Calculated properties

Compound & System & Functional & Remark & Thermochemical threshold energy at 0 K [eV] \\
\hline
gas-phase Mo(CO)₅⁺ production via e⁻ + Mo(CO)₆ → Mo(CO)₅⁺ + CO + 2e⁻ & - & r2SCAN-D4//ωB97X-D3(BJ) & not checked against measurements & 10.24 \\
formation of the SiHI⁺/H⁻ ion pair in electron collisions with free SiH$_2$I molecules & - & r2SCAN-D4//ωB97X-D3(BJ) & not checked against measurements & 10.58 \\
FCO⁺ + CF$_3$ + 2e⁻ fragmentation channel of gas-phase CF$_3$COF under electron impact & parent molecule: trifluoroacetyl fluoride & B2GP-PLYP-D3(BJ)//ωB97X-D3(BJ) & this method's mean absolute error is over its lab check's limit & 13.05 \\
CO⁺ + RuBr$_2$(CO)$_2$ + 2e⁻ fragmentation channel of gas-phase RuBr$_2$(CO)$_3$ under electron impact & - & PBE0-D3(BJ)//ωB97X-D3(BJ) & not checked against measurements & 15.37 \\